DFT results

compound & symmetry & system & functional & remark & static dielectric constant κ & observed \\
\hline
W2SSe3 & Pmn21 & -2.25% biaxial strain in the (001) plane, other dimensions held & PBE+D3(BJ) & doubtful & 13.2 & - \\
tetragonal PbTiO$_{3}$ & P4mm & - & DFT-PBEsol & doubtful & 75.5 & static permittivity = 200 (perovskite, approximate value) \\
w-BN & - & -0.8% biaxial strain in the (11-20) plane & DFT-PBEsol & - & 6.7 & unstrained BN (phase not stated): static permittivity = 4 (ceramic, at 1 MHz) \\
InSc2AlN4 & P-4m2 & - & DFT-PBEsol & - & 12.0 & - \\
Ge$_{3}$Si$_{3}$N$_{8}$ & R3 & on the lattice of Zr3Si3N8 & DFT-PBEsol & doubtful & 15.6 & - \\
BaCdAsF & P4/nmm & +1% uniaxial strain along [001] & DFT-PBEsol & doubtful & 19.4 & - \\
Sr$_{2}$SnTiO$_{6}$ & I4/m & - & DFT-PBEsol & - & 30.8 & - \\
SrTiO$_{3}$ & Amm2 & +3% uniaxial strain along [001] & DFT-PBE & - & 64.7 & unstrained SrTiO3 (cubic, Pm-3m): static permittivity = 310 \\